Compound & Space group & Case & Functional & Remark & Result & experimental value \\
\hline
low-density a-InGaZnO$_{4}$ (ρ = 5.53 g/cm³) & - & O vacancy (charge +1; the missing O was bonded to 1 Ga and 2 Zn; nearest metals Ga at 1.6 Å, Zn at 1.9 Å, Ga at 3.0 Å, Zn at 3.2 Å and Ga at 3.7 Å) & r²SCAN & not checked against measurements; a learned potential made the glass; this form is never the stable one in HSE06 & root-mean-square width of the entire electron spin resonance spectrum arising from indium, gallium and hydrogen hyperfine interactions 50.7 mT; square root of the second central moment of the full EPR spectrum due to In, Ga and H hyperfine interactions without the nucleus contributing most 4.9 mT; effective fraction of the ~170-atom cell over which the spin is delocalised (participation ratio) 0.041 & - \\
amorphous form of Ga$_{2}$O$_{3}$ & - & Ga atom (bonded to 4 O; to 5 O without the defect; 2.38 Å from the defect) at an O vacancy (charge +2; the missing O was bonded to 3 Ga; nearest metals Ga at 2.4 Å, Ga at 2.4 Å, Ga at 3.0 Å, Ga at 3.2 Å and Ga at 3.5 Å) & r²SCAN & not checked against measurements; a learned potential made the glass; includes a lasting rearrangement of the glass; without the cell's charged background, about 0.2 eV higher per unit of positive charge; with the core hole its sign may differ & Ga 1s BE shift (initial state only) vs. mean Ga BE of the defect-free film 0.49 eV; initial-state chemical shift of the Ga 1s XPS binding energy from the same atom's defect-free value 0.17 eV & - \\
reaction Mo((CH3)3CN)2Cl2* → Mo((CH3)3CN)Cl2* + (CH3)3CN* on Mo(110) & - & - & harmonic transition-state theory on RPBE//rev-vdW-DF2 & the barrier may be far too high, as the path may not begin at the reactant's lowest pose; it probably has a faster way to split; further bonds break past the saddle & log10 of the forward rate coefficient in s⁻¹ at 200 °C 3.7; log10 of the forward rate coefficient in s⁻¹ at 300 °C 5.1; log10 of the forward rate coefficient in s⁻¹ at 400 °C 6.0; common logarithm of the reaction probability per molecule striking the surface from the gas at 300 °C 0.0 & - \\
the gas-phase dissociative electron attachment e⁻ + GeMe(OMe) → GeMe + OCH3⁻ & - & - & ωB97M-V//ωB97X-D3(BJ) & not checked against measurements & reaction threshold energy from thermochemistry at 0 K 2.35 eV & - \\
rocksalt-structured Al$_{0.67}$Sc$_{0.33}$N with substitutional Lu at a cation fraction of 12.5% & - & fully relaxed Al$_{26}$Sc$_{16}$Lu$_{6}$N$_{48}$ supercell, one special quasi-random structure & GGA-PBEsol & not checked against measurements & a lattice parameter 4.309 Å & - \\
(0001)-oriented β-Si$_{3}$N$_{4}$ with surface concentrations of 6.0 × 10¹⁴ NH$_{2}$/cm² and 6.0 × 10¹⁴ NH/cm² & - & F atom (in F4H2MoN; bonded to Mo; accepting an H bond from N; one of 3 alike) of the adsorbed product of the step N-MoF5* + NH3 → N-MoF4(NH2)* + HF (earlier: MoF6 binds at N-H and loses F as HF), adsorbed at a surface density of 0.67 × 10¹⁴ per cm² & HSE06 ΔSCF on r²SCAN+rVV10 geometries & its lab check passed, but had no case like this; the product may have lower forms & F 1s XPS peak position on a binding-energy scale zeroed at the adsorbate-free surface's vacuum level and calibrated with one measured line 687.67 eV & - \\
aqueous cleavage of the Si-O bond of Si(CH3)3-OSi(OH)3 (a cluster model of a silylated oxide or low-k film) by water (helped by ethylenediamine) & - & 3 extra explicit H2O, [etchant] = 1 M, associative pathway & ωB97M-V/SMD//B3LYP-D4 & this method missed its lab check & gas-phase electronic energy component of the Gibbs free energy of activation at 25 °C 83.2 kJ/mol; contribution of implicit solvation to the free energy of activation at 25 °C -57.6 kJ/mol; ΔZPE term of the free-energy barrier ΔG‡ at 25 °C 7.1 kJ/mol; ΔH‡_thermal (25 °C, excl. ZPE) -1.0 kJ/mol; entropic contribution (−TΔS‡) to the Gibbs free energy of activation at 25 °C 57.3 kJ/mol & - \\
B$_{2}$Zr & P6/mmm, hexagonal & - & r²SCAN+rVV10 on rescaled r²SCAN geometries & - & heat of formation -1.09 eV per atom & formation enthalpy = -78 kcal/mol (hexagonal) \\
a free-standing (-101) film of 8 cation layers cut from monoclinic (P21/c) ZrO2 & - & with 3 × (O replaced by NH) on each face per 35 Å² cell & r²SCAN+rVV10 & not checked against measurements & average cation Bader charge in cation layer 1 from the surface (averaged over both surfaces) 2.55 e; average cation Bader charge in cation layer 2 from the surface (averaged over both surfaces) 2.60 e; average cation Bader charge in cation layer 3 from the surface (averaged over both surfaces) 2.65 e; average cation Bader charge in cation layer 4 from the surface (averaged over both surfaces) 2.68 e & - \\
polar o-Hf$_{0.5}$Zr$_{0.5}$O$_{2}$ with 12.5% of the cations replaced by Sb and 3.12% of the O sites left vacant as compensation & - & fully relaxed, one Hf$_{14}$Zr$_{14}$Sb$_{4}$O$_{62}$ SQS, uniform switching through the tetragonal P4_2/nmc structure & r²SCAN+rVV10 & this method missed its lab check; real films switch at far lower fields & ideal coercive field from the steepest point of the switching energy profile, forward 15.4 MV/cm; backward intrinsic coercive field (maximum-slope estimate from the switching path) 8.8 MV/cm & - \\
corundum (Al$_{2}$O$_{3}$) & - & Cu substituting for Al (Cu$_{Al}$), q = -2, Cu relaxed off-site, no electron–phonon scattering, defect density 1e20 cm⁻³, isotropic average & HSE06 (partly with r²SCAN force constants) + T-matrix and Boltzmann transport & the same calculation in r2SCAN missed its lab check on dopants that give free carriers; may not be converged in the phonon mesh & κ$_{L}$ (300 K, defect mass perturbation only) 33.5 W/m·K & - \\
reaction Cu(acac)* → Cu(CH3C(O)CHC(CH2)O)* + H* on Cu(111) & - & acac: acetylacetonate & r²SCAN+rVV10//rev-vdW-DF2 & this method puts whole depositions too far uphill & Δ$_{r}$E for separately adsorbed species 0.30 eV & - \\
a free-standing (111) film of 5 cation layers cut from polar orthorhombic (Pca21) HfO2 & - & polar axis c, in-plane lattice relaxed, with areas as cut, with 1 × (OH⁻ added on the positive face and H⁺ added on the negative face) per 45 Å² cell & r²SCAN+rVV10 & not checked against measurements & mean metal–OH distance for OH bonded to 2 metal atoms at the negative polar face 2.17 Å; average Bader charge q$_{B}$ of OH bridging 2 cations on the negatively polarised face -0.70 e & - \\
Si(100)(2×1)-Cl, one Cl atop each dimer atom & - & etch step (*Si)SiCl3 + Cl(g) → *Si• + SiCl4(g) (Cl• breaking the last Si-Si back bond; once the site has reacted with 2 Cl2), in-plane supercell area: 1.18 nm2 & HSE06-D3(BJ)//r²SCAN+rVV10 & this method missed its lab check on barriers; includes the strain of a crowded layer; its electronic state is in doubt; semilocal DFT tends to lower or remove radicals' barriers & energy barrier of the back reaction from the adsorbed products 4.93 eV & - \\
W(100) without adsorbates & - & one impact of a neutral 15 eV He atom, target at 0 K, bombarded at normal incidence, line of incidence 1.16 and 1.63 Å from two W atoms in the top surface plane, depth zero at the highest host atom, negative on the vacuum side & r²SCAN molecular dynamics & one trajectory, not a mean & distance from the projectile to the nearest atom at 0.5 fs 3.52 Å; distance from the projectile to the nearest atom at 2.9 fs 2.92 Å; distance from the projectile to the nearest atom at 5.3 fs 2.33 Å; distance from the projectile to the nearest atom at 7.8 fs 1.80 Å; distance from the projectile to the nearest atom at 10.5 fs 1.39 Å; distance from the projectile to the nearest atom at 13.9 fs 1.38 Å & - \\
Zn cluster with 5 atoms on Ru(0001) & - & most stable configuration found, no reaction with the surface & GGA-PBEsol & the same calculation in r2SCAN+rVV10 missed its lab check; a larger cell may hold a lower, longer shape & energy gain per atom on clustering of isolated adatoms (positive if clustering is favorable) 0.11 eV; ΔE for detaching one adatom to infinite separation on the surface 0.30 eV; excess energy per atom relative to the bulk metal -0.50 eV; per-atom atomization energy of the supported cluster, to free atoms and the bare surface 2.08 eV; binding energy relative to separate adsorbed clusters of 3 and 2 atoms (positive if bound) 0.36 eV & - \\
formation of CH* and adsorbed atomic carbon from CHC* on silicon-terminated PtSi(011) in the b < a < c cell setting & - & - & optB88-vdW//rev-vdW-DF2 & not checked against measurements; the surface itself rearranges & Δ$_{r}$E for separately adsorbed species 2.00 eV & - \\
SiO$_{2}$/Si(001) stack (structure 2) & - & Si atom (bonded to 2 O at 1.59 to 1.61 Å, 1 Cl at 2.10 Å and 1 Si at 2.38 Å; bonded to the added Cl; 0.6 Å into the Si from the interface) at a regular Si-Si bond with added H and Cl (charge 0; 1.0 Å into the Si from the interface) in a stack & HSE06 ΔSCF & atoms' shifts narrowly missed their lab check; one small model of the interface; the frozen core made Si's shifts 12% too large in test molecules & Si 2p core-level shift relative to the mean binding energy inside defect-free Si 2.71 eV & - \\
bare NiSi(010), in the setting Pnma, whose b is the shortest axis & - & surface Si atom (bonded to 4 Ni and Si, and to O of the adsorbate; 0.2 Å above the adsorbate-free surface's top heavy atom) beside intact adsorbed N2O, coverage 0.89 per nm² & r²SCAN+rVV10 & the thin slab distorts; the surface is metastable, as it has a lower form; at best metastable, as a reacted form is lower; a bond of the surface opens & d$_{min}$(Si–Ni) 2.31 Å; maximum bond distance r$_{max}$(Si–Ni) 2.55 Å; bonded Si–Si distance 2.47 Å; d(Si–O_ads) 1.73 Å & - \\
ordered Hf$_{0.5}$Zr$_{0.5}$O$_{2}$ & Pc, monoclinic & Ga substituting for Hf (Ga$_{Hf}$), polar orthorhombic phase, alternating Hf/Zr (001) layers, charge state 0, S = 1/2, approximately C1 symmetry & r²SCAN on HSE06 geometries & a lower, rearranged state exists & integrated spin density summed over all Ga sites -0.01 electrons; integrated spin density summed over all Hf sites -0.01 electrons; integrated spin density summed over all O sites 1.04 electrons; integrated spin density summed over all Zr sites -0.02 electrons & - \\
the aqueous cleavage of the Ga-As bond of Ga(OH)2(H2O)-AsH2 (a cluster model of GaAs) by OH⁻ & - & 2 further explicit waters, etchant at 1 mol/L, hydrolysis & ωB97M-V/C-PCM//B3LYP-D4 & this method missed its lab check; the metal has fewer neighbors than in many solids, so may react far more easily than its film; the metal may hold too few waters; ωB97M-V's barriers on metals are below measured ones & Δ‡G at 25 °C (greatest increase from the reactants or any preceding local minimum) 87.7 kJ/mol; base-10 logarithm of the per-bond Eyring rate in s⁻¹ at 25 °C and an etchant concentration of 1 mol L⁻¹ -2.6 & - \\
Cd on Ga's site in free-standing monolayer GaSe & - & - & HSE & not checked against measurements & formation energy when neutral (from hcp Cd and solid Ga) 1.28 eV & - \\
gas-phase ion-pair formation e⁻ + InH2(NHMe) → InH2⁻ + NHMe⁺ (rearranged) + e⁻ & - & - & r²SCAN-D4//ωB97X-D3(BJ) & not checked against measurements & reaction threshold energy from thermochemistry at 0 K 7.61 eV & - \\
Ru/Ni(111) (single adatom, B step, triangular microfacet) & - & - & r²SCAN+rVV10 & the adatom is metastable, as it's lower once it enters or rearranges the surface & total-energy difference, adatom at the base of the step minus adatom on the terrace -1.055 eV & - \\